First-principles data

We ran r²SCAN on HSE06 geometries on N on O's site next to Na on Mg's site in MgO (space group Fm-3m) (charge 0, spin 1, about C2v symmetry, nucleus: Mg with 5 O at 1.99 to 2.09 Å and 1 N at 2.19 Å, 2.19 Å from the atom with the most spin) (remark: the isotropic part lacks core polarization) and found that its isotropic hyperfine constant a(²⁵Mg) is 0.67 MHz and its anisotropic ²⁵Mg hyperfine coupling constant b (A∥ = a + 2b) is -0.92 MHz.